4H-SiC with an amorphous P$_{2}$Ti$_{2}$O$_{9}$ overlayer / r²SCAN with hybrid band edges (remark: a learned potential made the glass) / hole barrier 1.90 eV
ZrRu(110) [Pm$\bar{3}$m] on AlGaN$_{2}$(010) [Pmc2$_{1}$] [wurtzite (10-10)], coincidence cell 3 / r²SCAN+rVV10 with HSE06 band edges (remark: this method failed a lab check: a barrier's change between two metals on one substrate) / electron barrier 1.84 eV / hole barrier 2.55 eV
niobium disilicide (10$\bar{1}$0) [P6$_{2}$22]/sodium pentasulfide (110) [Pnma] stack / r²SCAN+rVV10 (remark: this method failed a lab check: work of separation) / work of separation 1.97 J/m²
R-3m PtCoO2(0001) on Fm-3m SrTe(100) / r²SCAN+rVV10 with HSE06 band edges (remark: this method failed a lab check: a barrier's change between two metals on one substrate) / electron barrier 0.468 eV / hole barrier 1.73 eV
YSc2B6 in P6/mmm / DFT (r2SCAN) / volume 10.7 Å³/atom
calcium iodide (0001) [P$\bar{3}$m1]/ruthenium diantimonide (110) [Pnnm] stack / r²SCAN+rVV10 / work of separation 0.196 J/m² / shortest distance across 3.72 Å / interface dipole -0.184 eV
dysprosium oxide (110) [Ia$\bar{3}$]/indium monoselenide (0001) [P6$_{3}$/mmc] stack / r²SCAN+rVV10 / work of separation 0.397 J/m² / shortest distance across 2.83 Å / interface dipole -0.320 eV
P-6m2 WC(10-11) on P63/mmc AlTi4N3(0001) / r²SCAN+rVV10 / work of separation 5.04 J/m² / shortest distance across 2.31 Å / contact potential -0.685 eV